First-principles data

* missing nitrogen atom near the interface of Al0.25Ga0.75N coherently grown on GaN(0001), 4.1 Å into the Al0.25Ga0.75N from interface 2, the N face, (000-1), of GaN against Al0.25Ga0.75N, at a site bonded to 1 Al + 3 Ga: HISS (remark: one site in one model; the same calculation in HSE06 missed its lab check) effective Hubbard correlation energy U of the defect at charge +2 -0.05 eV, effective Hubbard correlation energy U of the defect at charge +1 2.77 eV, effective Hubbard correlation energy U of the defect at charge 0 0.19 eV
* gaseous CH3CH(CH3)OH, 10 Pa in 100 Pa of N2: unimolecular rate theory on ωB97M(2)//PBE0-D3(BJ) (remark: the same calculation in ωB97M-V missed its lab check on main-group rates) log10 of the total first-order rate constant for one-step unimolecular decomposition, in s⁻¹, at 100 °C -24.7, log10 of the total first-order rate constant for one-step unimolecular decomposition, in s⁻¹, at 200 °C -16.6, log10 of the total first-order rate constant for one-step unimolecular decomposition, in s⁻¹, at 300 °C -11.3, log10 of the total first-order rate constant for one-step unimolecular decomposition, in s⁻¹, at 400 °C -7.6, temperature needed for one-step unimolecular decomposition at a total rate of 0.01 s⁻¹ 620 °C
* Ta(NH2)I2 adsorbed on the N termination of epsilon-TaN(10-11): rev-vdW-DF2 (remark: some starts fell apart, so it may be short-lived) q_ads (Bader) -0.34 e, ΔΦ upon adsorption (1 adsorbate per 1.12 nm²) -0.04 eV, harmonic ν_max of the adsorbate 3393 cm⁻¹
* the gas-phase protolysis TaI5 + HCl → TaClI4 + HI: ωB97M-V//ωB97X-D3(BJ) (remark: this method missed its lab check on transition metals' reaction enthalpies) 298 K reaction enthalpy -20.8 kJ mol⁻¹, free enthalpy of reaction Δ_rG at 100 °C and 1 bar -25.3 kJ mol⁻¹, free enthalpy of reaction Δ_rG at 200 °C and 1 bar -26.8 kJ mol⁻¹, free enthalpy of reaction Δ_rG at 300 °C and 1 bar -28.5 kJ mol⁻¹, free enthalpy of reaction Δ_rG at 400 °C and 1 bar -30.2 kJ mol⁻¹
* InGaZnO4 in the amorphous state, O atom (bonded to 3 In and 1 Zn; 2.72 Å from the defect) at an O vacancy holding two H (charge +2; as one H on metal and a hydroxyl; the missing O was bonded to 3 In and 1 Ga; nearest metals In at 2.1 Å, In at 2.2 Å, Ga at 2.3 Å, In at 2.4 Å and Ga at 3.4 Å): r2SCAN meta-GGA (remark: such values missed their lab check; a learned potential made the glass) C_Q(¹⁷O) 4.54 MHz, EFG tensor asymmetry 0.47
* GeS2 in the amorphous state, reaction Ge-S + HF → Ge-F + H-S of one molecule with one Ge-S bond, at one 2.26 Å bond picked as typical, with the attacked Ge bonded to 4 S, and the leaving S to 2 Ge at an angle of 82° to the bond: transition-state theory on r2SCAN+rVV10 (remark: not checked against measurements; a learned potential made the glass; no tunnelling or back reaction) log10 of the pre-exponential factor in s⁻¹ at 25 °C, including the zero-point contribution 14.2, decadic logarithm of the rate coefficient in s⁻¹ for a molecule in the site neighbouring the bond at 400 °C 5.9, base-10 logarithm of the per-bond reaction rate in s⁻¹ under equilibrium with the gas phase (p = 1 bar, T = 400 °C) -1.3, log10 of the pre-exponential factor in s⁻¹ at 400 °C, including the zero-point contribution 13.3, decadic logarithm of the rate coefficient in s⁻¹ for a molecule in the site neighbouring the bond at 900 °C 8.7, base-10 logarithm of the per-bond reaction rate in s⁻¹ under equilibrium with the gas phase (p = 1 bar, T = 900 °C) 1.8
* the aqueous oxidation of the Si-Si bond of SiF3-SiH3 (a cluster model of silicon) by H2O2, 3 further explicit waters, etchant at 1 mol/L, multistep oxidation: ωB97M-V/SMD//B3LYP-D4 (remark: this method missed its lab check) gas-phase electronic energy term in the Gibbs free energy barrier ΔG‡ at 25 °C -17.4 kJ mol⁻¹, solvation part of ΔG_act (continuum model, T = 25 °C) 23.4 kJ mol⁻¹, ΔZPE term of the free-energy barrier ΔG‡ at 25 °C 2.3 kJ mol⁻¹, thermal enthalpy contribution to ΔG‡ at 25 °C -2.2 kJ mol⁻¹, ΔG‡ − ΔH‡ at 25 °C (entropic term, −TΔS‡) 57.0 kJ mol⁻¹
* Zn-W co-doped wurtzite GaN with 6.25% Zn and 2.08% W on the cation sites, stress-free, one quasi-random Ga44Zn3WN48 cell: DFT-LDA (remark: the same calculation in HSE06 missed its lab check) calculated band gap E_g (counting any defect levels) 1.3 eV
* amorphous In-Ga-Zn-O (In:Ga:Zn = 4:1:1), O atom (bonded to 3 In and 1 Ga; 3.12 Å from the defect) at an O vacancy holding two H (charge +2; as one H on metal and a hydroxyl; the missing O was bonded to 3 In and 1 Ga; nearest metals In at 2.2 Å, In at 2.2 Å, In at 2.3 Å, Ga at 2.4 Å and In at 3.1 Å): r2SCAN meta-GGA (remark: not checked against measurements; a learned potential made the glass; without the cell's charged background, about 0.2 eV higher per unit of positive charge; with the core hole its sign may differ) initial-state ΔBE(O 1s) vs. the O mean in the defect-free film 0.30 eV, initial-state oxygen 1s core-electron binding energy minus that of the same atom without the defect 0.00 eV
* clean Co(0001), dicarbonyl(methylcyclopentadienyl)(nitrosyl)molybdenum adsorbed, 0.84 nm² cell: r2SCAN+rVV10 adsorption-induced dipole moment per cell, positive if its positive end points away from the surface 0.60 e Å, change in work function upon adsorption -1.29 eV, ΔZPE for adsorption -0.05 eV, entropy change on adsorption (harmonic approximation, 250 °C, 1 bar) -240 J/(mol K)
* cubic molybdenum (Im-3m, cubic), free-standing [111] NW (diameter 0.94 nm), 12 atoms per repeat: PBEsol on rescaled r2SCAN geometries (remark: not checked against measurements) formation energy per atom relative to the parent bulk crystal at 0 K 1.400 eV/atom, excess energy per unit nominal surface area at 0 K 3.40 J/m^2
* bare W(110), surface W atom (bonded to H and 10 W, and to S of the adsorbate; level with the adsorbate-free surface's top heavy atom) beside reacted BuSH (split into C4H9S (on W) and H (on W)), coverage 0.88 per nm²: RPBE ΔSCF on r2SCAN+rVV10 geometries (remark: its lab check passed, but had no case like this; other products may be lower) BE(W 4f7/2) relative to the Fermi edge with single-line experimental calibration 31.26 eV, binding energy offset of the tungsten 4f7/2 photoemission peak from the substrate's own peak -0.13 eV
* La-doped wurtzite Al0.75Sc0.25N with La on 8.33% of cation sites, (0001) film at -2% biaxial strain, one quasi-random Al32Sc12La4N48 cell, single domain: r2SCAN meta-GGA (remark: the same calculation in r2SCAN+rVV10 missed its lab check) effective d33 of a film clamped by its substrate, along the film normal 7.01 pm/V
* silylated SiO2 (α-cristobalite, (101) face) with 2.4 –OSi(CH₃)₃ and 2.4 residual OH per nm², O atom (in C2HF3O2; bonded to H and C) of reacted CF3COOH (turned into C3H4F3O2 (with CH3 from the slab, on Si)), coverage 0.61 per nm²: HSE06 ΔSCF on r2SCAN+rVV10 geometries (remark: its lab check passed, but had no case like this; one of several forms of this termination; other products may be lower) O 1s binding energy (referenced to the vacuum level of the adsorbate-free surface, calibrated to one measured line) 538.43 eV, binding energy offset of the oxygen 1s photoemission peak from the substrate's own peak 1.20 eV
* the gas-phase dissociation GaMe2(NEtMe)⁻ → GaMe2 + NEtMe⁻: ωB97M-V//ωB97X-D3(BJ) (remark: not checked against measurements; the ion is at best metastable) dissociation energy D_0 2.58 eV
* SiCl adsorbate on Ru/Si-terminated RuSi(110) in the CsCl structure: r2SCAN+rVV10//rev-vdW-DF2 (remark: the same calculation in rev-vdW-DF2 missed its lab check) formation energy taking SiH4(g), HCl(g) and H2(g) as reference states -1.58 eV
* a-HfO2 with an areal fluorine density of 6.7×10¹⁴ cm⁻², reaction Hf* + 4 F* + SiI4(g) → Hf vacancy + HfF3I(g) + SiFI3(g) at a top Hf atom (originally bonded to 5 F and 1 O), 1.19 nm² cell: rev-vdW-DF2//r2SCAN+rVV10 (remark: r2SCAN+rVV10 missed its lab check on which materials etch; one patch of a glass that a learned potential made; the surface is metastable, as it has a lower form) overall reaction energy per atom removed 3.27 eV
* indium gallium oxide (amorphous, 1 In per 1 Ga), O atom (bonded to 2 In and 2 Ga; 3.01 Å from the defect) at an O vacancy holding two H (charge 0; as two H on metals; the missing O was bonded to 1 In and 2 Ga; nearest metals Ga at 1.9 Å, Ga at 2.0 Å, In at 2.2 Å, In at 3.2 Å and Ga at 3.2 Å): HSE06 on r2SCAN geometries (remark: such values missed their lab check; a learned potential made the glass) C_Q(¹⁷O) 3.36 MHz
* gaseous StBu⁻, singlet, anion of: tert-butanethiyl radical: ωB97X-D3(BJ) Hirshfeld (stockholder) charge of each CH3 group -0.09 e, Hirshfeld net atomic charge of the C with no bonded H neighbors -0.11 e, S Hirshfeld charge -0.62 e
* Si-rich a-SiN:H with 13 at.% H (Si52N56H16 model), reaction Si-H + H2O → Si-OH + H2 of one molecule with one Si-H bond, at one 1.49 Å bond picked for a low transition state, with the attacked Si bonded to 1 H, 2 N and 1 Si, and the leaving H to 1 Si, at the transition state: r2SCAN+rVV10 (remark: the glass is a bond-switching model) wavenumber of the imaginary mode with the remaining glass immobilised 1123 cm⁻¹, distance between the attacked Si and the leaving H 1.71 angstrom, Si···O separation of the attacked centre and the guest molecule's O 1.86 angstrom, d(O_molecule–H_transferred) 1.16 angstrom, distance between the leaving H and the transferred H 1.11 angstrom
* surface reaction SiH2Cl(a) → SiHCl(a) + H(a) on the Si termination of HfSi(210) (unit cell axes b < c < a): r2SCAN+rVV10//rev-vdW-DF2 (remark: not checked against measurements) ΔE_r (each adsorbed species calculated separately) 0.04 eV
* amorphous In-Ga-Zn-O (In:Ga:Zn = 1:3:2), In atom (neighbours O at 2.09, 2.10, 2.11, 2.17 and 2.18 Å; nearest metal Zn at 2.89 Å), defect-free, quenched sample 4: HSE06 ΔSCF on r2SCAN geometries (remark: not checked against measurements; a learned potential made the glass) In 3d XPS binding energy shift vs. the mean over In atoms in the defect-free film -0.21 eV
* orthorhombic CaIrSn2 (Cmcm, orthorhombic), r2SCAN structure, axes a < c < b: HSE06 + Boltzmann transport with a constant mean free path (remark: the same calculation in r2SCAN missed its lab check) ordinary R_H at 295 K (H ∥ a, low-field limit, negative if electron-like) 0.941 ×10⁻¹⁰ m³/C, initial slope dρ_H/dB of the ordinary Hall resistivity for B ∥ b at 295 K (negative if electron-like) 7.18 ×10⁻¹⁰ m³/C, normal Hall coefficient at 295 K in a weak magnetic field parallel to c (negative for n-type conduction) 2.40 ×10⁻¹⁰ m³/C, ordinary R_H at 295 K (low-field limit, directional average, negative if electron-like) 3.51 ×10⁻¹⁰ m³/C
* pristine Cu(111) compared to a-SiO2 with a surface OH density of 4.1 per nm², initial uptake of tetraisopropoxohafnium after the inhibitor butanethiol (100 Pa; a layer with a one-molecule gap in each cell wherever it stays), precursor at 10 Pa: transition-state theory on rev-vdW-DF2//r2SCAN+rVV10 (no better than guessing on published processes) (remark: this method missed its lab check on sticking probabilities; first steps on ideal surfaces, not a film's selectivity; one patch of a glass that a learned potential made; the slab has a lower form; this approach missed its lab check on selectivity; uptake on Cu(111) may be too high) lg of the substrate-to-substrate uptake rate ratio, Cu(111) divided by SiO2, T = 150 °C -22.2, lg of the substrate-to-substrate uptake rate ratio, Cu(111) divided by SiO2, T = 250 °C -19.5
* Ge-O bond breaking by HF(aq) in GeO2 modeled as a Ge(OH)3-OGeH3 cluster, 3 further explicit waters, etchant at 1 mol/L, associative path: r2SCAN-D4/SMD//B3LYP-D4 (remark: this method missed its lab check) G(reactant complex) − G(separated reactants) at 25 °C 10.9 kJ mol⁻¹, G(TS1) − ΣG(isolated reactants) at 25 °C (Ge–F bond formation and 2 H transfers) 33.1 kJ mol⁻¹, ΔG for forming the first intermediate, an adduct, from the separate reactants at 25 °C 7.9 kJ mol⁻¹, G(INT2, adduct) − G(separated reactants) at 25 °C 3.8 kJ mol⁻¹, G_rel of the 3rd TS (Ge-O bond-breaking step, T = 25 °C, zero at isolated reactants) 22.6 kJ mol⁻¹, Gibbs free energy of the product complex relative to the separated reactants at 25 °C 14.8 kJ mol⁻¹
* CCN* dissociation into CN* and C* on the Si-terminated Mo3Si(110) surface: RPBE//rev-vdW-DF2 activation energy (E_a) relative to the adsorbed reactant state 1.51 eV
* cleavage of the Ru(PF3)2–PF3 bond in gas-phase Ru(PF3)3: r2SCAN-D4//ωB97X-D3(BJ) (remark: not checked against measurements; a ground state's spin is unsure) bond cleavage energy at 0 K 1.81 eV
* gas-phase reaction ZrMe(OMe)3 → Zr(OMe)3 + Me: ωB97M(2)//PBE0-D3(BJ) (remark: not checked against measurements) bond strength as the dissociation enthalpy at T = 298 K 297.7 kJ mol⁻¹
* isolated Cu adatom at an Ru-alloyed B-type step edge on Cu(111) (Ru in alternate edge sites): DFT (PBEsol) (remark: the added element's arrangement is assumed) minimum Cu distance at the step's foot 2.39 angstrom, AIM atomic charge at the step's foot 0.01 e, magnitude of the Hirshfeld spin moment at the step's foot 0.00 μ_B
* Zn-Ta codoped zincblende AlN with 33.3% and 16.7% of the cations replaced, respectively, stress-free, one quasi-random Al24Zn16Ta8N48 cell: HSE06 on r2SCAN+rVV10 geometries (remark: not checked against measurements) valence band top measured from that of the wurtzite phase, using anion alignment -0.05 eV, CBO with respect to the wurtzite phase (anion-aligned, positive if higher than in wurtzite) -0.78 eV
* zinc-blende Ge0.5Si0.5, Al substituting for Ge (Al_Ge), ordered model, charge -1, no free-carrier scattering, 1e20 defects/cm³: PBEsol (partly with r2SCAN force constants) + T-matrix and Boltzmann transport (remark: the same calculation in r2SCAN missed its lab check on dopants that give free carriers; the real, disordered material conducts heat much less well) κ_lat at 300 K with the defects modeled as pure mass disorder 81.6 W/m-K, lattice thermal conductivity κ_L at 300 K including only the force-constant perturbation of the defect 85.0 W/m-K
* cobalt at the coincidence interface of rhodium (111) with silicon-terminated 3C-SiC(111), one solute atom per 0.75 nm², matched at 4:3 surface cells, rotated by 30°, SiC strained by 0.7% and 0.7%: r2SCAN meta-GGA (remark: not checked against measurements; an idealized interface, with no sites tried inside the SiC; may not be fully relaxed; the conductor would break within itself first) solute free-surface segregation energy, Rh fracture surface vs bulk Rh substitutional site (negative if favourable) -0.29 eV